Calculated properties

formula	space group	system	theory	remark	result
tetragonal MnFe₅Pd₂	I4/mmm	-	LAK	-	electronic density of states near the Fermi level (within about 0.2 eV) 0.689 states/eV per atom; spin polarisation of the electronic states near the Fermi level -65.32 %; largest atomic spin magnetic moment 3.747 μB
Ba2UMnS6	Fm-3m	+1% uniaxial strain along [110]	r2SCAN+SOC	-	net spin moment 0.49 μB per atom
tetragonal CuHfN₂	I4₁/amd	-	PET-MAD-S 1.6 (machine-learned potential)	without LO-TO splitting	highest phonon wavenumber at q = 0 (without LO–TO splitting) 657 cm^-1
orthorhombic carbon diselenide	Pnma	under an applied pressure of 4 GPa	B1WC	-	theoretical E_g 2.11 eV